r²SCAN, from the optical spectrum predicts that SnPd2Ca2 (C2/c) has a plasma energy of the free electrons of 3.44 eV.
r²SCAN+rVV10, from the optical spectrum predicts that Hf4AlS8 (F-43m) has a plasma energy of the free electrons of 2.30 eV.
r²SCAN, from the optical spectrum gives Ni2OsIr2 (C2/m) a plasma energy of the free electrons of 4.64 eV.
r²SCAN, from the optical spectrum gives Cu4SiPS4 (I-4) a plasma energy of the free electrons of 2.09 eV.
r²SCAN, from the optical spectrum gives Ac4AsS3 (C2/m) a plasma energy of the free electrons of 4.88 eV.
r²SCAN, from the optical spectrum gives TaHfC2 (R-3m) a plasma energy of the free electrons of 6.44 eV.
r²SCAN, from the optical spectrum gives Bi5NiSrNa3 (P2_1/m) a plasma energy of the free electrons of 5.87 eV.
r²SCAN, from the optical spectrum gives WSn2Se2 (P6_3/mmc) a plasma energy of the free electrons of 5.01 eV.
r²SCAN, from the optical spectrum gives AuCu4Ca (F-43m) a plasma energy of the free electrons of 5.28 eV.
r²SCAN, from the optical spectrum gives Cr5Na9O10 (P-3m1) (wavelength: 633, thickness: 10) a plasma energy of the free electrons of 3.29 eV.
PBEsol, from the optical spectrum predicts that InCa3O4 (Pm-3m) (wavelength: 633, thickness: 10) has a plasma energy of the free electrons of 3.22 eV.
r²SCAN, from the optical spectrum gives CaNaSi4 (R-3m) a plasma energy of the free electrons of 2.39 eV.